beta-cobalt aluminide, point defect Sn_Al, 1 in every 16 substituted | LAK (remark: doubtful) | DOS near EF (about ±0.4 eV): 0.411 states/eV per atom
TaSiC2 (P3m1), In substituting for Ta, 1 in 9 | SCAN | DOS near EF (about ±0.4 eV): 0.291 states/eV per atom
TaMoS4 (P-6m2), Sb substituting for Ta, 8.33% Sb | r2SCAN+rVV10 | DOS near EF (about ±0.4 eV): 0.223 states/eV per atom
Pt3S2Se4 (P-3m1, No. 164) | r2SCAN+D3(BJ)-ATM | DOS near EF (about ±0.4 eV): 0.175 states/eV per atom
Zr2CSe (R-3m) | GGA-PBE (remark: doubtful) | DOS near EF (about ±0.4 eV): 0.312 states/eV per atom
PtSSe (P3m1, No. 156), point defect P_Se (site 3 of 4), 1 in every 12 substituted | r2SCAN+rVV10 (remark: doubtful: the average over energy may be far from the value at the Fermi level itself, and can even change the other way) | DOS near EF (about ±0.4 eV): 0.166 states/eV per atom
Zr3PtS4Te4 (Pm), neutral Zr vacancy (site 2 of 3), 24-atom cell | r2SCAN+rVV10 | DOS near EF (about ±0.4 eV): 0.260 states/eV per atom
TaWSSe3 (P3m1), As substituting for Se (site 2 of 3), 1 in 12 | PBE+D3(BJ) | DOS near EF (about ±0.4 eV): 0.413 states/eV per atom
yttrium hexaboride (Pm-3m, No. 221), point defect C_i^0, calculated in a cell of 28 atoms | r²SCAN | DOS near EF (about ±0.4 eV): 0.114 states/eV per atom
CsCl-type InY | r²SCAN | DOS near EF (about ±0.4 eV): 0.547 states/eV per atom | shear modulus (VRH average): 23.19 GPa | VRH-averaged elastic modulus E: 61.78 GPa | elastic stiffness c11: 70.64 GPa | elastic stiffness c12: 56.61 GPa | elastic stiffness c44: 48.61 GPa
TaTi3 (Fm-3m) | GGA-PBE | DOS near EF (about ±0.4 eV): 1.912 states/eV per atom | degree of spin polarisation around EF: 4.63 % | maximum site-projected spin moment: 0.456 Bohr magnetons
Ge7C (P3m1), neutral C interstitial, 32-atom cell | DFT-LDA | DOS near EF (about ±0.4 eV): 0.159 states/eV per atom